Computed values

| formula | space group | system | functional | remark | result |
|---|---|---|---|---|---|
| fluorine substituting for oxygen in amorphous indium gallium oxide with In:Ga = 2:1 | - | parent site O, CN = 3: Ga (1.81 Å), In (2.14 Å), In (2.28 Å) | hybrid DFT (HSE06) | a learned potential made the glass; not checked against measurements; one site in one model | Fermi level, counted upwards from the conduction band minimum, at which the ion takes two electrons and parts into a neutral O vacancy and a distant ion (charge +1) 0.97 eV |
| a-SiO₂ (4.1 OH/nm²) | - | band of the antisymmetric C-H stretch of CH3 bonded to Si (4 modes per cell) at the reacting site after the step O-H* + SiMe3(OEt) → O-SiMe2(OEt)* + CH4, 1.5 nm² surface cell | r²SCAN+rVV10 | one small patch, and a learned potential made the glass; the product may have lower forms | average length of the bonds undergoing the stretching vibration 1.093 Å; Cartesian harmonic force constant k coupling the two atoms along their bond 30.3 eV/Å² |
| monoclinic HfO2 | P21/c | Sc on Hf's site next to Sn on Hf's site, charge -1, atom: O with 1 Sn at 2.08 Å, 2 Hf at 2.16 to 2.21 Å and 1 Sc at 2.33 Å, 2.1 Å from the defect | DFT (r2SCAN) | - | net Bader charge on O in the ground state -1.32 e; change in O Bader charge relative to the perfect crystal 0.03 e |
| amorphous InGaO_x (In/Ga = 3/1) | - | O atom (bonded to 3 In; 4.00 Å from the defect) at interstitial H (charge +1; as a hydroxyl; nearest metals Ga at 2.4 Å, In at 2.6 Å, In at 2.7 Å, In at 2.8 Å and In at 3.1 Å) | HSE06 on r²SCAN geometries | such values missed their lab check; a learned potential made the glass | ¹⁷O NMR quadrupolar coupling parameter C_Q 6.98 MHz |
| copper iodide | F4̄3m, No. 216 | shear plane (111), shear direction [1̄1̄2], remaining stresses zero | DFT (r2SCAN) | not checked against measurements | critical engineering shear strain at the stress peak 29.8 % |
| ferroelectric lithium tantalate | - | Pt substituting for Ta (Pt_Ta) | hybrid DFT (HSE06) | spin-orbit coupling matters here, and is left out; less sure for a partly filled d or f shell; a charge may not be stable; the host's gap is unsure | (-/2-) charge transition level above the VBM 4.22 eV; (-/2-) charge transition level below the CBM 1.21 eV; (2-/3-) charge transition level above the VBM 4.42 eV; (2-/3-) charge transition level below the CBM 1.01 eV |
| c-indium(III) oxide | - | Mg-Zr pair (Mg_In–Zr_In), charge +1, spin 1/2, on the In site with 6 O at a mean 2.18 Å and the In site with 6 O at a mean 2.19 Å, about C1 symmetry, nucleus: In with 5 O at 2.09 to 2.19 Å, 2.58 Å from the atom with the most spin | DD-PBE0 on HSE06 geometries | - | CQ(¹¹⁵In) 146 MHz; spin density integrated over the atom's Voronoi cell -0.005 electrons |
| amorphous InGaO_x (In/Ga = 1/2) | - | Ga atom (bonded to 5 O; 3.87 Å from the defect) at an O vacancy holding one H (charge +1; as H on metal; the missing O was bonded to 3 Ga; nearest metals Ga at 1.6 Å, Ga at 2.8 Å, Ga at 2.9 Å, In at 3.1 Å and Ga at 3.5 Å) | DFT (r2SCAN) | such values missed their lab check; a learned potential made the glass | C_Q(⁷¹Ga) 11.9 MHz; asymmetry ηQ of the quadrupole coupling tensor 0.23 |
| amorphous oxide with a metal composition of In:Ga:Zn = 3:1:2 | - | O atom (neighbours Zn at 1.95 Å (which has 4 O), Ga at 1.96 Å (5 O), Zn at 1.97 Å (4 O), Zn at 2.07 Å (4 O)), melt-quench model no. 7, without defects, 1 eV smearing, energy calibration from the experimental ZnO peak position | r²SCAN with half a core hole | not checked against measurements; a learned potential made the glass | oxygen K-edge photoabsorption cross section at peak 1 of 4 1.35 Mb; maximum cross-section σ_max of O K-edge absorption peak 2 of 4 0.96 Mb; O K-edge absorption cross section at the 3rd of 4 peaks 0.66 Mb; oxygen K-edge X-ray absorption cross section at peak 4 of 4 0.50 Mb |
| h-BN | P63/mmc | Mg on B's site next to Mg on B's site, at the measured lattice, charge 0, atom: Mg with 5 N at 1.95 to 2.43 Å and 2 B at 2.34 to 2.43 Å, part of the defect | r²SCAN ΔSCF | such values missed their lab check, which had only other elements; the frozen core may make Mg's shifts 10 to 20% too large | Mg 2p binding energy minus that of magnesium substituting for boron in charge state -1 2.80 eV; initial-state Mg 2p binding-energy shift with respect to the Mg_B defect with charge -1 2.76 eV; final-state contribution to the Mg 2p core-level shift relative to Mg on the B site in charge state -1 0.04 eV |
| Al8SbAs7 | F-43m | O on Sb's site, an ordered alloy | DD-RSH-CAM | this method missed its lab check | highest stable charge state 1 e; q_min (lowest stable charge state) -1 e |
| vitreous GeSe | - | one Ar atom, at the minimum-energy site of one simulation cell, centre 3.42 Å from the closest atom of the guest-free glass, closest contact Ar···Se = 3.55 Å | PBE0-D3(BJ) on r²SCAN+rVV10 geometries | not checked against measurements; a learned potential made the glass | gas insertion energy E_ins (w.r.t. the free gas, negative for binding) -0.23 eV |
| diffusion of the N self-interstitial along the Σ17 (410)[001] symmetric tilt grain boundary in rock-salt TiN | - | - | DFT (PBEsol) | not checked against measurements; may depend on the cell's width | migration barrier Em, [14̄0] direction 3.48 eV; lowest-direction migration energy relative to bulk 0.04 eV; migration barrier in the easiest direction minus the bulk's, plus the segregation energy -4.15 eV |
| interstitial O near the Si(110)/SiO₂ interface | - | 5.7 Å inside amorphous SiO₂ from interface 2, 1×H + 1×O bonding in charge state 0, 1×H + 1×Si in charge state -2 | hybrid DFT (HSE06) | one site in one model; a metastable level; the defect moves or rebonds away from this site; not converged with the cell's size; this method missed its lab check | -1/-2 CTL with respect to the VBM of Si 0.23 eV; EC − Et (-1/-2, Si) 0.90 eV; Et − Ev (-1/-2), a-SiO₂ 3.82 eV; trap depth below the conduction band of amorphous SiO₂, -1/-2 transition 3.65 eV |
| amorphous GaZnO_x (Ga/Zn = 1/5) | - | Zn atom (bonded to 4 O at 2.00 to 2.18 Å), defect-free quenched configuration #7 | LAK on r²SCAN geometries | such values missed their lab check; a learned potential made the glass | QCC C_Q for Zn-67 27.9 MHz |
| an O vacancy with added NH near the interface of amorphous HfO2 on amorphous SiO2 | - | 1.2 Å into the amorphous HfO2 from interface 1 | DFT (r2SCAN) | one site in one model; a nearby site is lower; a lower state of another sort isn't counted; a lower structure may be missing; the passivant doesn't stay bonded at the defect; includes a wider rearrangement of the stack; an unsure charge correction; its depth differs with its charge; not checked against measurements | binding energy EB relative to the NH radical in vacuum (electron chemical potential at the VBM of amorphous HfO₂, positive means bound) 7.91 eV |
| ordered Hf₀.₅Zr₀.₅O₂ | Cmmm, No. 65 | F substituting for O (F_O), at the 4g position coordinated by 1 Hf and 2 Zr atoms, mean bond length 2.10 Å | hybrid DFT (HSE06) | a lower state may be missing; a charge may not be stable; the carriers may be the host's own; the host's gap may be too narrow; this method missed its lab check | (0/-) charge transition level below the CBM 0.10 eV |
| rutile GeO2 | P42/mnm | Ga on Ge's site next to Si on Ge's site, charge +1, spin 1, about Cs symmetry, nucleus: Ge with 6 O at 1.82 to 1.98 Å, 1.98 Å from the atom with the most spin | DD-PBE0 on HSE06 geometries | the isotropic part lacks core polarization | a_iso(⁷³Ge) 3.56 MHz; anisotropic ⁷³Ge hyperfine coupling constant b (A∥ = a + 2b) 0.13 MHz |
| vitreous Al₂SiO₅ | - | reaction Al-O + H2 → Al-H + H-O of one molecule with one Al-O bond, lowest of all such bonds tested | PBE0-D3(BJ) on r²SCAN+rVV10 geometries | the same calculation in r2SCAN+rVV10 missed its lab check on reaction energies; a learned potential made the glass; the search is unsure in glasses with a metal; the attacked bond doesn't fully break | ΔE_rxn (vs. free molecule + empty glass, negative = favourable) 0.16 eV |
| WSi2 | I4/mmm | Pd migration by the vacancy mechanism, on Si's site, paired with a vacancy of Si | PBEsol on r²SCAN geometries | not checked against measurements; activation energies built on it missed their lab check | in-plane migration barrier, (001) plane 0.51 eV; upper-bound activation energy for migration in three dimensions 2.32 eV; highest saddle-point energy for solute jumps, relative to the most stable solute–vacancy pair 0.22 eV |
| vitreous SnO₂ | - | reaction Sn-O + H2O → Sn-OH + H-O of one molecule with one Sn-O bond, one site chosen for a low-lying TS, d(Sn–O) = 1.93 Å, ∠Sn–O–Sn = 128°, 5 O on the attacked Sn, 2 Sn on the leaving O | r²SCAN+rVV10 | a learned potential made the glass; other bonds change too; the attacked bond doesn't fully break | ZPVE contribution to the reaction energy ΔEr (w.r.t. the gas-phase reactant and guest-free glass) 0.13 eV |
| gaseous Mg(NMe2) | - | name: (dimethylamido)magnesium | binary-encounter-Bethe (BEB) theory on Hartree-Fock orbitals with an ωB97M-V threshold | this method missed its lab check | maximum total electron-impact ionization cross section 11.6 Å² |
| amorphous In-Zn oxide (In:Zn = 5:1) | - | O atom (bonded to 4 In at 2.12 to 2.54 Å), defect-free, quenched sample 5 | LAK on r²SCAN geometries | such values missed their lab check; a learned potential made the glass | ¹⁷O NMR quadrupolar coupling parameter C_Q 2.74 MHz |
| the reactant complex of the gas-phase ligand exchange TaH(CH3)3Cl + AlH3 → TaH2(CH3)3 + AlH2Cl | - | singlet | PBE0-D3(BJ)//ωB97X-D3(BJ) | not checked against measurements | enthalpy relative to the separated reactants at 298 K -136.8 kJ mol⁻¹ |
| bare Ge(100) p(2x2) slab with tilted dimers | - | one impact of a neutral 25 eV Ar atom, perpendicular incidence, path 1.00 Å from one Ge lying 1.6 Å below the top and 1.57 Å from a second Ge lying 3.0 Å below the top, slab temperature 0 K, depths referenced to the highest host atom, positive downward | r²SCAN molecular dynamics | one trajectory, not a mean | kinetic energy of the projectile at t = 1.2 fs 25.03 eV; kinetic energy of the projectile at t = 7.1 fs 24.99 eV; kinetic energy of the projectile at t = 13 fs 24.64 eV; kinetic energy of the projectile at t = 19 fs 23.14 eV; kinetic energy of the projectile at t = 25.4 fs 18.84 eV; kinetic energy of the projectile at t = 32.9 fs 11.26 eV |
| Ru(0001) with a quarter monolayer of atomic oxygen adsorbed at hcp hollows in a (2×2) arrangement | - | surface O atom (bonded to 3 Ru, and to Si of the adsorbate; 0.1 Å above the adsorbate-free surface's top heavy atom) beside intact adsorbed SiI4, coverage 0.99 × 10¹⁴ cm⁻² | r²SCAN ΔSCF on r²SCAN+rVV10 geometries | its lab check passed, but had no case like this; at best metastable, as a reacted form is lower | O 1s binding energy (referenced to the Fermi level, calibrated to one measured line) 531.36 eV |
| amorphous oxide with a metal composition of In:Ga:Zn = 2:1:3 | - | 14 O atoms (those within 4 Å of the defect) at an O vacancy holding one H (charge +1; as H on metal; the missing O was bonded to 2 In and 2 Zn; nearest metals Zn at 2.0 Å, In at 2.1 Å, In at 2.4 Å, Zn at 2.5 Å and Zn at 3.5 Å) | DFT (r2SCAN) | not checked against measurements; a learned potential made the glass; without the cell's charged background, about 0.2 eV higher per unit of positive charge | mean initial-state ΔEB(O 1s) relative to the same atoms with no defect 0.16 eV |
| nitrogen interstitial in the subsurface region of Al₃Ti(110) (Al-terminated) | - | least tightly bound of 4 adsorbed N per cell (5.7 per nm²), incorporated at its most favorable site up to 2.15 Å into the slab, with the others kept on the surface | rev-vdW-DF2 | this method missed its lab check on pure metals | relative energy (on-surface nitrogen taken as zero) 0.15 eV |
| Ni2Si | Pnma | He trapped at a vacancy of Si, He next to 10 Ni | DFT (r2SCAN) | rough, from a coarse k-mesh | trace of the relaxation volume tensor -0.7 Å^3 |
| protonolysis reaction Ta(CH₃)₃Cl₂(g) + N₂H₄(g) → Ta(NH₂NH)(CH₃)₃Cl(g) + HCl(g) | - | - | ωB97X-D3(BJ) | - | entropy of the singlet transition state for step 2 of 2 relative to the separated reactants at 298 K and 1 bar -175.5 J/(mol K); ZPE correction to the TS enthalpy relative to the isolated reactants (singlet surface, step 2 of 2) -5.4 kJ mol⁻¹ |
| W(C₂H₅)Cl₅* + H* → WCl₅* + C₂H₆* step on the (110) surface of W | - | - | harmonic transition-state theory on r²SCAN+rVV10//rev-vdW-DF2 | the same calculation in rev-vdW-DF2 missed its lab check on barriers; only an estimate, as no saddle converged | lg(kf/s⁻¹) at 200 °C, site-normalised, unit coverages 10.0; lg(kf/s⁻¹) at 300 °C, site-normalised, unit coverages 10.3; lg(kf/s⁻¹) at 400 °C, site-normalised, unit coverages 10.5; log10 kb (s⁻¹ per site, unit coverages) at 300 °C -13.8 |
| SiH₄* + Br* → SiH₃* + HBr* on Si-terminated NbSi₂(101̄2) with a Br precoverage of 6.5 per nm² | - | supercell area of 1.53 nm² | rev-vdW-DF2 | the barrier may be too high, as the path starts above the reactants' lowest state; the surface itself rearranges; the layer rearranges into a higher form than its reference, and a lower one may exist | dTS(Si-H), breaking bond 1.99 Å; H-Br bond length in the transition state (forming bond) 1.73 Å; modulus of the imaginary harmonic frequency of the transition structure on a rigid slab 485 cm-1; q_ads(TS), net Bader charge -0.18 e; ΔZPE‡ (forward) -0.11 eV |